First-principles data

We ran r²SCAN on MgRh2Pb2 in P-3m1 and found that its magnetic moment is 0.00 μB/atom.
When CuAu2 in I4/mmm is calculated with r²SCAN, the magnetic moment is 0.00 μB/atom.
When trigonal Al1 Fe2 Pt3 in P-3m1, No. 164 is calculated with r²SCAN, the magnetic moment is 0.00 μB/atom.
When monoclinic Hf1 N5 Sc5 in C2/m, No. 12 is calculated with r2SCAN+rVV10, the magnetic moment is 0.00 μB/atom.